According to MS-B86bl, CuCo2Al3 (P4/mmm) has a theoretical band gap of 0.00 eV. According to hybrid DFT (HSE06), CaSr2BaSe4 (No. 10) has a theoretical band gap of 2.95 eV. According to DFT (r2SCAN), LiYPdSn (F-43m) has a theoretical band gap of 0.41 eV. At the DFT (PBEsol) level, Ga4LuN5 (No. 87) shows a theoretical band gap of 1.07 eV. According to r²SCAN+D3(BJ), SbS (No. 164) (sheared by +0.75% between the [11-20] and [0001] axes) has a theoretical band gap of 0.00 eV. At the hybrid DFT (HSE06) level, Ti2Zr2BiSb (Cmcm) shows a theoretical band gap of 0.00 eV. According to DFT (r2SCAN), In2ScLuN4 (No. 166) has a theoretical band gap of 2.20 eV. According to DFT (PBEsol), Zn3PI3 (No. 6) (-1.2% [100] uniaxial strain) has a theoretical band gap of 1.97 eV. At the hybrid DFT (HSE06) level, GaAl3AsSb3 (R3m) shows a theoretical band gap of 0.88 eV. According to hybrid DFT (HSE06), In5PSb4 (No. 160) ((0001) plane strained biaxially by +3%, remaining dimensions unchanged) has a theoretical band gap of 0.00 eV. According to HISS, Na2RuI6 (R-3) has a theoretical band gap of 1.43 eV. At the mTASK level, LuBrI2 (No. 11) shows a theoretical band gap of 4.10 eV. At the hybrid DFT (HSE06) level, rocksalt barium oxide shows a theoretical band gap of 3.36 eV. Experimentally, BaO (Fm-3m) has a band gap of 4.2 eV (single crystal). According to HSE03, AuMn2Ge (No. 123) has a theoretical band gap of 0.00 eV. According to r²SCAN+rVV10, Mn3Al2Hf (No. 123) has a theoretical band gap of 0.00 eV. According to EV93, PtK2Se2 (No. 71) has a theoretical band gap of 1.22 eV. According to GLLB-SC, Ga4AsPSb2 (I-4) has a theoretical band gap of 0.89 eV. According to SCAN+rVV10, ZnIrBa2O6 (No. 225) ((001) in-plane biaxial strain of -1%) (remark: not the ground state) has a theoretical band gap of 0.37 eV. At the DD-RSH-CAM level, delafossite cuprous aluminate (No. 166) (-0.8% [11-20] uniaxial strain) shows a theoretical band gap of 4.41 eV. At the LAK level, Sr2SeTe (No. 166) (in the unit cell of Ca2SeTe) shows a theoretical band gap of 1.88 eV. At the DSH level, rhombohedral aluminum carbide (-1.5% [1-100] uniaxial strain) shows a theoretical band gap of 2.16 eV. Experimentally, unstrained Al4C3 (R-3m) has a band gap of 2.0 eV (approximate value). At the HISS level, Zr5HfMg3N3 (No. 8) shows a theoretical band gap of 0.00 eV. According to r²SCAN+D3(BJ)-ATM, V2Ta5 (No. 166) has a theoretical band gap of 0.00 eV. At the hybrid DFT (HSE06) level, B3 beryllium sulfide ((111) in-plane biaxial strain of -1.5%) shows a theoretical band gap of 4.05 eV. Experiment gives unstrained BeS (F-43m) a band gap of 5.5 eV.